First-principles data

tetragonal BeZnSe₂ (beryllium zinc selenide) [P-4m2], uniaxial strain ε = -2% along [001]
functional: HSE06+BSE
refractive index at 589 nm with excitons: 2.739

α-PbO2-type silica
functional: HSE06+BSE
refractive index at 589 nm with excitons: 1.795
expt.: SiO2 (quartz, P3121): refractive index 1.55 (rounded)